Simulation summary

r2SCAN+rVV10 gives SnSe [Fmm2, orthorhombic] (at 2 GPa) a wavenumber of the lowest-lying optical phonon at the Brillouin zone centre (negative if imaginary) of 36.02 cm^-1. evGW0@r2SCAN gives K4IClBr2 [I-4, tetragonal] ((001) plane strained biaxially by +2.25%, remaining dimensions unchanged) a computed bandgap of 7.13 eV. PBEsol+SOC gives InCrO2 [R-3m, rhombohedral] (+1.5% biaxial strain parallel to (11-20)) a D(E) averaged from about 0.2 eV below to about 0.2 eV above E_F of 0.320 states/eV per atom, a maximum site-projected spin moment of 2.779 Bohr magnetons and a maximum on-site orbital magnetic moment (absolute value) of 0.034 Bohr magnetons. DFT-LDA predicts that Zn2AsN3 [Cmc2_1, orthorhombic] has a volume per atom of 11.2 Å^3/atom. DFT-LDA gives Mo2RhNi [Pmmm, orthorhombic] a D(E) averaged from about 0.2 eV below to about 0.2 eV above E_F of 0.764 states/eV per atom, a ⟨v_F⟩ of 3.620 10⁵ m/s, a G_Hill of 136.1 GPa, a Young's modulus (Voigt–Reuss–Hill average) of 353.7 GPa, a VRH Poisson's ratio of 0.299 and a v_L (polycrystal) of 6.548 km/s. PET-OMAD-S (machine-learned potential) predicts that CuSiAsTe [R3m] has a volume per atom of 23.2 Å^3/atom. HSE06 hybrid DFT gives Ir5Pt3 [P4/mmm, tetragonal] (at 5 GPa) (remark: without LO-TO splitting) a top zone-centre optical mode of 211 cm^-1. r2SCAN meta-GGA gives ZrMnCoGe [F-43m, cubic] (+1.5% biaxial strain parallel to (001)) a wavenumber of the lowest-lying optical phonon at the Brillouin zone centre (negative if imaginary) of 184.4 cm^-1. PBEsol+SOC gives MnPt5 [Cmmm] a net spin moment of 0.75 μ_B/atom. HSE12s predicts that Mg2Y [Fd-3m] has a computed bandgap of 0.00 eV. r2SCAN meta-GGA gives ScAlN2 [I41/amd] (remark: without LO-TO splitting) a top zone-centre optical mode of 654 cm^-1. M06-SX gives Ga5Al3Sb2As6 [Amm2, orthorhombic] a computed bandgap of 1.27 eV. r2SCAN meta-GGA predicts that PbMgZn2Se2Te2 [Cm, monoclinic] has a harmonic mean of the directional hole effective masses of 1.039 m_0, a G_Hill of 14.26 GPa, a Young's modulus (Voigt–Reuss–Hill average) of 36.91 GPa, a VRH Poisson's ratio of 0.294 and a v_L (polycrystal) of 2.891 km/s. DFT (PBEsol) predicts that BaScAgTe2Se [Cmcm, orthorhombic] has a v_L (polycrystal) of 3.613 km/s, a speed of sound (shear waves, polycrystal) of 2.043 km/s and a θ_D from elastic constants of 224.2 K. r2SCAN meta-GGA predicts that Zr3SiSe [Cmcm, orthorhombic] (+0.8% biaxial strain parallel to (001)) (remark: without LO-TO splitting) has a top zone-centre optical mode of 349 cm^-1. DFT (PBEsol) gives NbVF6 [I4/mmm] (+1% uniaxial strain along [110]) a D(E) averaged from about 0.4 eV below to about 0.4 eV above E_F of 0.517 states/eV per atom, a maximum zone-centre phonon frequency ω_max of the modelled cell of 546.3 cm^-1, a maximum site-projected spin moment of 1.994 Bohr magnetons, a strain energy of 1.174 meV/atom and an applied uniaxial stress (σ > 0 for tension) of 2.360 GPa.